Simulation summary

wurtzite ZnO in P63mc, +1.2% biaxial strain in the (0001) plane by PBEsol -> modulus of rigidity (Hill average) 40.39 GPa, E_Hill 110.5 GPa, second-order elastic constant C11 200.1 GPa, second-order elastic constant C12 120.3 GPa, second-order elastic constant C13 105.2 GPa; vs lab value: unstrained ZnO (P63mc): Young's modulus = 129 GPa (approximate, value used for microwire), C11 = 210 GPa (single crystal); unstrained ZnO (wurtzite, P63mc): C12 = 121 GPa, C13 = 106.1 GPa (298 K); unstrained ZnO (zincite, P63mc): shear modulus = 46.8 GPa (298 K, isotropic average)
TiRuAgAl in I-4m2 by PET-MAD-S 1.6 (machine-learned potential) -> modulus of rigidity (Hill average) 40.44 GPa, E_Hill 111.9 GPa, second-order elastic constant C11 198.0 GPa, second-order elastic constant C12 185.8 GPa, second-order elastic constant C13 111.6 GPa, second-order elastic constant C33 228.6 GPa
TiNb2B6 in R-3m by PBEsol -> modulus of rigidity (Hill average) 242.9 GPa, E_Hill 570.6 GPa, highest phonon frequency at q = 0 for the cell used in the calculation 848.1 1/cm, Poisson's ratio (Hill) 0.174, speed of sound (longitudinal, polycrystalline) 9.954 km s⁻¹, transverse acoustic velocity vT in polycrystalline form 6.251 km s⁻¹
L12 Pd3Sn in Pm-3m, in the Pd3Pb lattice by PET-OMAD-S (machine-learned potential) -> modulus of rigidity (Hill average) 49.05 GPa, E_Hill 129.8 GPa, second-order elastic constant C11 177.8 GPa, second-order elastic constant C12 94.42 GPa, second-order elastic constant C44 54.67 GPa, Poisson's ratio (Hill) 0.323
marcasite-type FeSe2 in Pnnm by PBEsol -> modulus of rigidity (Hill average) 102.9 GPa, E_Hill 247.6 GPa, Poisson's ratio (Hill) 0.203, speed of sound (longitudinal, polycrystalline) 6.096 km s⁻¹, transverse acoustic velocity vT in polycrystalline form 3.720 km s⁻¹
Mo2NbW in P2/m by MACE-MPA-0 (machine-learned potential) -> modulus of rigidity (Hill average) 110.0 GPa, E_Hill 294.4 GPa, Poisson's ratio (Hill) 0.337, speed of sound (longitudinal, polycrystalline) 6.141 km s⁻¹, transverse acoustic velocity vT in polycrystalline form 3.042 km s⁻¹, Debye temperature ΘD from the average sound velocity 400.4 K
Al2Ta3W3 in R32 by EAM (force field) -> modulus of rigidity (Hill average) 83.07 GPa, E_Hill 220.7 GPa, second-order elastic constant C11 322.7 GPa, second-order elastic constant C12 151.0 GPa, second-order elastic constant C13 172.5 GPa, second-order elastic constant C33 288.8 GPa
AlCMoNb in P-6m2 by SevenNet-l3i5 (machine-learned potential) -> modulus of rigidity (Hill average) 64.24 GPa, E_Hill 169.6 GPa, second-order elastic constant C11 226.5 GPa, second-order elastic constant C12 106.5 GPa, second-order elastic constant C13 127.8 GPa, second-order elastic constant C33 243.9 GPa
CuRhO2 in C2/m by PET-OMAD-S (machine-learned potential) -> modulus of rigidity (Hill average) 36.07 GPa, E_Hill 101.4 GPa, Poisson's ratio (Hill) 0.405, speed of sound (longitudinal, polycrystalline) 5.625 km s⁻¹, transverse acoustic velocity vT in polycrystalline form 2.244 km s⁻¹, Debye temperature ΘD from the average sound velocity 335.3 K
vacancy-ordered double perovskite cesium hexachloroplatinate in Fm-3m by r2SCAN -> modulus of rigidity (Hill average) 7.23 GPa, E_Hill 18.25 GPa, second-order elastic constant C11 20.33 GPa, second-order elastic constant C12 9.03 GPa, second-order elastic constant C44 8.52 GPa
SrCd2Si2 in I4/mmm by PET-OMAD-S (machine-learned potential) -> modulus of rigidity (Hill average) 27.18 GPa, E_Hill 70.90 GPa, second-order elastic constant C11 93.77 GPa, second-order elastic constant C12 33.44 GPa, second-order elastic constant C13 48.62 GPa, second-order elastic constant C33 96.57 GPa
4H-germanium in P63/mmc, initial symmetry P63/mmc by PBEsol -> modulus of rigidity (Hill average) 45.50 GPa, E_Hill 110.9 GPa, second-order elastic constant C11 130.4 GPa, second-order elastic constant C12 36.46 GPa, second-order elastic constant C13 27.98 GPa, second-order elastic constant C33 145.6 GPa; vs lab value: Ge (Fd-3m): shear modulus = 54.6 GPa, Young's modulus = 132 GPa
ordered Rb0.25Li0.75I in Pm-3m by PET-OMAD-S (machine-learned potential) -> modulus of rigidity (Hill average) 8.88 GPa, E_Hill 22.84 GPa, highest phonon frequency at q = 0 for the cell used in the calculation 161.2 1/cm, Poisson's ratio (Hill) 0.286, speed of sound (longitudinal, polycrystalline) 2.811 km s⁻¹, transverse acoustic velocity vT in polycrystalline form 1.539 km s⁻¹
AlCo2W in P4/mmm by SevenNet-0 (machine-learned potential) -> modulus of rigidity (Hill average) 51.55 GPa, E_Hill 143.9 GPa, second-order elastic constant C11 239.2 GPa, second-order elastic constant C12 204.6 GPa, second-order elastic constant C13 227.6 GPa, second-order elastic constant C33 328.1 GPa
ordered In0.5Al0.5Sb in R3m by PBEsol -> modulus of rigidity (Hill average) 24.43 GPa, E_Hill 62.65 GPa, second-order elastic constant C11 84.84 GPa, second-order elastic constant C12 31.68 GPa, second-order elastic constant C13 26.97 GPa
Li2InGaTe4 in I-4 by PET-OMAD-S (machine-learned potential) -> modulus of rigidity (Hill average) 11.76 GPa, E_Hill 30.80 GPa, highest phonon frequency at q = 0 for the cell used in the calculation 337.9 1/cm, E_mix (ref. LiGaTe2 and LiInTe2, both I-42d) 1.194 meV atom⁻¹, Poisson's ratio (Hill) 0.309, speed of sound (longitudinal, polycrystalline) 2.988 km s⁻¹